First-principles data

| compound | symmetry | case | method | remark | result |
|---|---|---|---|---|---|
| zinc-blende AlP | F-43m | Sb on Al's site | HSE06 hybrid DFT | - | emission bandwidth at room temperature for hole capture by a center of charge +1 0.34 eV |
| alpha-quartz silica | - | Pd at the Si position (Pd_Si) | DD-RSH-CAM | - | emission bandwidth at room temperature for hole capture by a center of charge -2 0.88 eV |
| zinc oxide (ZnO) | - | Ce at the Zn position (Ce_Zn) | DD-RSH-CAM | not checked against measurements | emission bandwidth at room temperature for hole capture by a center of charge +1 0.71 eV |
| sellaite (magnesium fluoride) | - | Li at the Mg position (Li_Mg) | HSE06 hybrid DFT | not checked against measurements | free-to-bound emission linewidth at room temperature (electron capture in charge state 0) 0.81 eV |
| zinc-blende GeSi | F-43m | Ta on Si's site | HSE06 hybrid DFT | - | free-to-bound emission linewidth at room temperature (electron capture in charge state +1) 0.17 eV |
| B-tantalum pentoxide | - | Ca at the Ta position (Ca_Ta) | HSE06 hybrid DFT | a charge may not be stable | free-to-bound emission linewidth at room temperature (electron capture in charge state -2) 0.84 eV |
| indium gallium zinc oxide (ZnInGaO₄) | R3m, No. 160 | interstitial Ag atom (Agᵢ) | DD-RSH-CAM | a lower state may be missing; this method missed its lab check on levels | free-to-bound emission linewidth at room temperature (electron capture in charge state +2) 0.69 eV |
| ordered In₀.₇₅Al₀.₂₅As | P4̄3m, No. 215 | Fe at the Al position (Fe_Al), ordered alloy | DD-RSH-CAM | this method missed its lab check on levels | free-to-bound emission linewidth at room temperature (electron capture in charge state 0) 0.21 eV |
| indium phosphide (InP) | - | interstitial Mo atom (Moᵢ) | DD-RSH-CAM | a lower state may be missing; this method missed its lab check on levels | free-to-bound emission linewidth at room temperature (electron capture in charge state +2) 0.27 eV |
| cubic diamond (carbon) | - | Zr substitutional (Zr_C) | DD-RSH-CAM | - | free-to-bound emission linewidth at room temperature (electron capture in charge state +1) 0.44 eV |
| 4H-silicon carbide | - | La at the C position (La_C), at the 2b Wyckoff position with 4 Si nearest neighbours, average distance 1.88 Å | DD-RSH-CAM | this method missed its lab check on levels | emission bandwidth at room temperature for hole capture by a center of charge -1 0.35 eV |
| 2H-MoS2 | P63/mmc | interstitial Ta | HSE06 hybrid DFT | a lower state may be missing; this method missed its lab check on levels | emission bandwidth at room temperature for hole capture by a center of charge +1 0.18 eV |
| alpha-alumina | - | C at the O position (C_O) | HSE06 hybrid DFT | - | free-to-bound emission linewidth at room temperature (electron capture in charge state 0) 0.87 eV |
| polar orthorhombic zirconia | - | Cr at the Zr position (Cr_Zr) | HSE06 hybrid DFT | this method missed its lab check on levels | free-to-bound emission linewidth at room temperature (electron capture in charge state 0) 0.79 eV |
| α-quartz germanium dioxide | - | W at the Ge position (W_Ge) | DD-RSH-CAM | - | emission bandwidth at room temperature for hole capture by a center of charge +1 0.90 eV |
| rhombohedral yttrium oxyfluoride | - | interstitial Ru atom (Ruᵢ) | DD-RSH-CAM | a lower state may be missing; this method missed its lab check on levels | emission bandwidth at room temperature for hole capture by a center of charge +1 0.81 eV |
| wurtzite cadmium sulfide | P6₃mc, No. 186 | As at the S position (As_S) | HSE06 hybrid DFT | not checked against measurements | free-to-bound emission linewidth at room temperature (electron capture in charge state 0) 0.37 eV |
| ferroelectric orthorhombic hafnium oxide | - | interstitial Co atom (Coᵢ) | DD-RSH-CAM | a lower state may be missing; this method missed its lab check on levels | emission bandwidth at room temperature for hole capture by a center of charge +1 0.71 eV |
| CuAu-ordered Ga₀.₅Al₀.₅As | - | interstitial W atom (Wᵢ), ordered alloy | DD-RSH-CAM | a lower state may be missing; this method missed its lab check on levels | free-to-bound emission linewidth at room temperature (electron capture in charge state +1) 0.22 eV |
| ordered In₀.₁₂₅Al₀.₈₇₅N | Cm, No. 8 | Cd at the Al position (Cd_Al), chemically ordered alloy, 2a site, 4 N neighbors, mean bond length 1.91 Å | HSE06 hybrid DFT | not checked against measurements | free-to-bound emission linewidth at room temperature (electron capture in charge state 0) 0.46 eV |
| alpha-silicon nitride | - | Pt at the Si position (Pt_Si), 6c Wyckoff site, 4 N neighbors, mean distance 1.74 Å | HSE06 hybrid DFT | - | emission bandwidth at room temperature for hole capture by a center of charge -2 0.63 eV |
| magnesium aluminate spinel | - | Fe at the Al position (Fe_Al) | HSE06 hybrid DFT | this method missed its lab check on levels | emission bandwidth at room temperature for hole capture by a center of charge -1 0.75 eV |
| γ-indium monoselenide | - | B at the Se position (B_Se), substitutional site 3a, coordination number 3 with In ligands, mean bond length at the site 2.65 Å | HSE06 hybrid DFT | - | free-to-bound emission linewidth at room temperature (electron capture in charge state 0) 0.32 eV |
| aluminum nitride (AlN) | - | Be at the Al position (Be_Al) | DD-RSH-CAM | this method missed its lab check on levels | free-to-bound emission linewidth at room temperature (electron capture in charge state 0) 0.73 eV |
| cristobalite-like germanium diselenide | I4̄2d, No. 122 | Sb at the Se position (Sb_Se) | HSE06 hybrid DFT | not checked against measurements | emission bandwidth at room temperature for hole capture by a center of charge -1 0.27 eV |
| ordered Ga₀.₁₂₅Al₀.₈₇₅N | Cm, No. 8 | Mg at the Ga position (Mg_Ga), ordered alloy | DD-RSH-CAM | this method missed its lab check on levels | free-to-bound emission linewidth at room temperature (electron capture in charge state 0) 0.63 eV |
| wurtzite GaN | P63mc | Zn on Ga's site | DD-RSH-CAM | this method missed its lab check on levels | free-to-bound emission linewidth at room temperature (electron capture in charge state 0) 0.49 eV |
| aluminum antimonide (AlSb) | - | Mo at the Al position (Mo_Al) | DD-RSH-CAM | - | emission bandwidth at room temperature for hole capture by a center of charge -1 0.23 eV |
| cubic yttrium oxide | - | B at the O position (B_O) | DD-RSH-CAM | an unsure finite-size correction | emission bandwidth at room temperature for hole capture by a center of charge +4 0.70 eV |
| ordered Hf₀.₅Zr₀.₅O₂ | Cmmm, No. 65 | Sc at the Hf position (Sc_Hf) | DD-RSH-CAM | a lower state may be missing; this method missed its lab check on levels | free-to-bound emission linewidth at room temperature (electron capture in charge state 0) 0.78 eV |
| ZnTe | F-43m | Sb on Te's site | HSE06 hybrid DFT | not converged with the cell's size; not checked against measurements | free-to-bound emission linewidth at room temperature (electron capture in charge state 0) 0.25 eV |
| rutile tin dioxide | P4₂/mnm, No. 136 | Nb at the Sn position (Nb_Sn) | DD-RSH-CAM | this method missed its lab check on levels | emission bandwidth at room temperature for hole capture by a center of charge 0 0.67 eV |